Within r2SCAN+rVV10, HfCuKS₃ (Cmcm, no. 63) is found to have an enthalpy of formation of -1.50 eV per atom.